We ran r2SCAN+D3(BJ)-ATM on Pd5Ag in C2/m ((001)-plane biaxial strain: +1%) and found that its density of states within about 0.2 eV of the Fermi level is 1.611 states/eV per atom, its energy relative to the unstrained cell is 2.630 meV/atom and its mean in-plane stress, positive in tension is 2.659 GPa. When Pd2S in P63/mmc is calculated with LDA, the density of states within about 0.2 eV of the Fermi level is 0.603 states/eV per atom. We ran PBEsol on SnSi8C in R3m (under 3 GPa pressure) (remark: doubtful) and found that its density of states within about 0.2 eV of the Fermi level is 0.169 states/eV per atom. We ran r2SCAN on Zr2FeN in P63/mmc and found that its density of states within about 0.2 eV of the Fermi level is 0.446 states/eV per atom, its spin polarisation near the Fermi level is 10.76 % and its largest spin moment on one atom is 2.306 μB. We ran PBEsol+SOC on Fe in Fm-3m (+1.5% uniaxial strain along [111]) and found that its density of states within about 0.2 eV of the Fermi level is 1.662 states/eV per atom and its largest orbital moment on one atom, in size is 0.010 μB. When NiAgGa4 in P4/mmm is calculated with BEEF-vdW, the density of states within about 0.2 eV of the Fermi level is 0.418 states/eV per atom. When nickel dioxide (NiO2) in I4_1/amd is calculated with LDA, the density of states within about 0.2 eV of the Fermi level is 0.558 states/eV per atom and the energy relative to the P-3m1 structure is 180.0 meV/atom. When WVS4 in Cm is calculated with r2SCAN+D3(BJ), the density of states within about 0.2 eV of the Fermi level is 0.432 states/eV per atom. We ran HSE06 on TiMo2TaSi4 in Pmm2 and found that its density of states within about 0.2 eV of the Fermi level is 0.261 states/eV per atom. When Sc2FeCo3 in R-3m (under biaxial strain of +1.6% in the (0001) plane, other dimensions fixed) is calculated with LDA, the density of states within about 0.2 eV of the Fermi level is 1.036 states/eV per atom, the spin polarisation near the Fermi level is -13.03 % and the largest spin moment on one atom is 1.606 μB. When BaPt4Ag in F-43m is calculated with HSE06, the density of states within about 0.2 eV of the Fermi level is 0.394 states/eV per atom. We ran LAK on tetragonal SrCuO2 ((100)-plane biaxial strain: -2.4%) and found that its density of states within about 0.2 eV of the Fermi level is 0.175 states/eV per atom and its mean Fermi velocity is 6.836 10⁵ m/s.